DFT results

1. zirconium nitride chloride in R-3m, No. 166, (0001) in-plane biaxial strain of -4.5%: DFT (LDA) hole conductivity effective mass (directional harmonic mean) 0.703 m0, energy difference ΔE with respect to the unstrained lattice 61.45 meV per atom, average in-plane stress (σ_xx + σ_yy)/2 (tensile > 0) -14.08 GPa
2. Li2HgI4 in I-4: DFT-PBE hole conductivity effective mass (directional harmonic mean) 0.794 m0
3. ordered Mg0.25Hg0.75S in Pm, No. 6: LAK hole conductivity effective mass (directional harmonic mean) 0.288 m0
4. scheelite-type silver pertechnetate, uniaxial strain ∥ [001]: +2%: r2SCAN+SOC hole conductivity effective mass (directional harmonic mean) 2.346 m0, energy difference ΔE with respect to the unstrained lattice 0.469 meV per atom, uniaxial stress (tension positive) 0.545 GPa
5. Ca2ZrSnO6 in Amm2, No. 38: RPBE (remark: doubtful) hole conductivity effective mass (directional harmonic mean) 1.642 m0
6. BiAsSe2Te, sheet: TPSS (remark: doubtful) hole conductivity effective mass (directional harmonic mean) 0.683 m0
7. InAl5Sb6 in P31m, +2.4% biaxial strain in the (10-10) plane: GLLB-SC hole conductivity effective mass (directional harmonic mean) 0.185 m0
8. NaLaZr2O6 in I-42m, No. 121: DFT-PBE hole conductivity effective mass (directional harmonic mean) 1.221 m0
9. Ge6SSe3Te2 in Pm: DFT (LDA) (remark: doubtful: the gap is so narrow that the bands may be inverted) hole conductivity effective mass (directional harmonic mean) 0.072 m0
10. YScAl2N4 in Pmm2, -2% biaxial strain in the (001) plane: DFT-PBE hole conductivity effective mass (directional harmonic mean) 0.427 m0, energy difference ΔE with respect to the unstrained lattice 12.64 meV per atom, average in-plane stress (σ_xx + σ_yy)/2 (tensile > 0) -9.351 GPa
11. NaCuTaNbO6 in R3, No. 146: LDA+U (remark: doubtful) hole conductivity effective mass (directional harmonic mean) 3.602 m0
12. Mg2PbSe2S in Cmc21: DFT-r2SCAN hole conductivity effective mass (directional harmonic mean) 1.165 m0
13. h-BN in P63/mmc, -1.5% biaxial strain in the (0001) plane: GFN1-xTB (tight binding) (remark: doubtful) hole conductivity effective mass (directional harmonic mean) 1.216 m0
14. lithium thiophosphate in I-42m, No. 121, uniaxial strain ∥ [110]: -2%: RPBE+D3 (remark: doubtful) hole conductivity effective mass (directional harmonic mean) 1.412 m0
15. NaLiTe in P4/nmm: DFT-PBE (remark: doubtful) hole conductivity effective mass (directional harmonic mean) 0.473 m0
16. KBiZr2O6 in Amm2, No. 38: DFT-PBEsol hole conductivity effective mass (directional harmonic mean) 1.764 m0
17. ordered SnS0.75Se0.25 in Imm2, No. 44, constrained to the Pb4S3Se lattice: rev-vdW-DF2 hole conductivity effective mass (directional harmonic mean) 0.159 m0
18. CuMnO2 in P-1, No. 2, 5 GPa: LDA+U (remark: doubtful) hole conductivity effective mass (directional harmonic mean) 2.085 m0
19. ordered Sr0.5Ca0.5SnO3 in Pmma, No. 51, Pmma-type order, 67% pairs of dissimilar atoms: DFT (LDA) hole conductivity effective mass (directional harmonic mean) 1.868 m0, maximum zone-centre vibrational frequency of the computational cell 748.9 cm-1, ΔE relative to the Imm2 configuration 5.091 meV per atom
20. ordered In0.5GaAl0.5O3 in Cm, No. 8, uniaxial strain ∥ [001]: +2%: DFT-PBE hole conductivity effective mass (directional harmonic mean) 2.992 m0, energy difference ΔE with respect to the unstrained lattice 2.830 meV per atom, uniaxial stress (tension positive) 4.077 GPa
21. tetragonal yttrium oxychloride, (001) in-plane biaxial strain of +3%: DFT-PBE hole conductivity effective mass (directional harmonic mean) 1.053 m0
22. cubic barium zirconate, 9 GPa: DFT-PBEsol (remark: doubtful) hole conductivity effective mass (directional harmonic mean) 1.185 m0
23. Ag3AsS3 in R3c, +1.5% uniaxial strain along [0001]: DFT (LDA) hole conductivity effective mass (directional harmonic mean) 0.478 m0
24. titanium orthosilicate in P2, No. 3: SCAN (remark: doubtful) hole conductivity effective mass (directional harmonic mean) 2.083 m0
25. KLiTa2O6 in R3: mBJ hole conductivity effective mass (directional harmonic mean) 1.918 m0
26. Al3P2As in P3m1: DFT-PBE hole conductivity effective mass (directional harmonic mean) 0.309 m0, G_Hill 45.64 GPa, E_VRH 114.2 GPa, single-crystal elastic constant C11 145.8 GPa, single-crystal elastic constant C12 46.54 GPa
27. ordered InSe0.5S0.5 in Pmn21, No. 31: DFT (LDA) hole conductivity effective mass (directional harmonic mean) 0.261 m0
28. Pb2Bi2O5 in P21/c, No. 14: DFT-PBE hole conductivity effective mass (directional harmonic mean) 1.192 m0
29. Al5B2P7 in Imm2: DFT-PBE hole conductivity effective mass (directional harmonic mean) 0.336 m0
30. ZnGeTi2O6 in R3, -2% biaxial strain in the (0001) plane: DFT-PBEsol hole conductivity effective mass (directional harmonic mean) 4.249 m0
31. GaAl2PAs2 in I-4m2, No. 119, 2 GPa: DFT-PBEsol hole conductivity effective mass (directional harmonic mean) 0.230 m0
32. ordered W0.5Mo0.5S1.5Se0.5 in P3m1, No. 156, (0001) in-plane biaxial strain of +2.4%: r2SCAN+D3(BJ) hole conductivity effective mass (directional harmonic mean) 0.642 m0, energy difference ΔE with respect to the unstrained lattice 17.63 meV per atom, average in-plane stress (σ_xx + σ_yy)/2 (tensile > 0) 6.266 GPa